GGA-PBEsol gives YNi₃GaBi (No. 187) a mass density of 9.033 g/cm3, an average nearest-neighbor distance of 2.569 angstrom, an a-axis lattice constant of 5.456 angstrom, a lattice constant c of 3.876 angstrom and a mean Ni-site bond distance (CN = 8) of 2.614 angstrom.